HISS predicts that Ge on the Ga site (Ge_Ga) in GaInNb4B2 (space group P-6m2, no. 187) (on 1 of 4 sublattice sites) has a density of electronic states g(E) within roughly 0.4 eV on either side of the Fermi level of 0.254 states/eV per atom. PBEsol predicts that AgPt2IrO6 (space group R3, no. 146) has a GH of 20.93 GPa, a VRH-averaged elastic modulus E of 60.32 GPa, an elastic tensor component C11 of 274.3 GPa, an elastic tensor component C12 of 193.3 GPa, an elastic tensor component C13 of 150.1 GPa and an elastic tensor component C33 of 153.1 GPa. TASK predicts that a (100) slab of SnPb2S3 (space group Imm2, no. 44) (thickness t = 8.3 Å) has a computed energy gap of 1.98 eV. PBEsol predicts that a neutral Pd vacancy (site 3 of 4) in Pd3Bi (space group Pmma) (32-atom cell) has a density of electronic states g(E) within roughly 0.4 eV on either side of the Fermi level of 0.545 states/eV per atom. HSE06 gives a (10-10) slab of Ga3Zn6Sr2 (space group P-62m, no. 189) (thickness t = 6.7 Å) (remark: doubtful) a density of electronic states g(E) within roughly 0.2 eV on either side of the Fermi level of 0.423 states/eV per atom. HSE12s gives the (11-20) surface of Hg2ZnTe3 (space group P3m1) (6.7 Å film) (remark: doubtful: it includes the strain energy of another functional's geometry) a surface energy per unit area of 0.19 J m-2. r²SCAN+rVV10 predicts that Cr on the Pt site (Cr_Pt) in PtTe (space group R-3m, no. 166) (on 1 of 14 sublattice sites) has a lattice parameter a of 3.974 Å, a lattice parameter c of 20.16 Å, an average nearest-neighbor distance at the 6-coordinate dopant site of 2.667 Å and a volumetric strain based on volume per atom of 0.197 %. SevenNet-0 (machine-learned potential) gives a neutral Pd vacancy in BaPdGeSi2 (space group I4mm) (45-atom cell, from the pure elements) a ΔEf of 1.99 eV. PBEsol predicts that a neutral native Sn interstitial (Sn_i) in GeSi6C6Sn (space group Cm, no. 8) (28-atom cell, μi = μi(pure element)) has a ΔEf of 8.06 eV. GW (G₀W₀@r²SCAN) gives SnTi2ZrZn2O10 (space group Cm, no. 8) a computed energy gap of 4.86 eV. PBEsol+D3 predicts that a (010) slab of Al2PN (space group Cm, no. 8) (thickness t = 15.6 Å) has an electron affinity χ of 3.13 eV. LDA gives a neutral Se vacancy (site 1 of 3) in W3VS5Se3 (space group P3m1) (36-atom cell) a density of electronic states g(E) within roughly 0.4 eV on either side of the Fermi level of 0.189 states/eV per atom.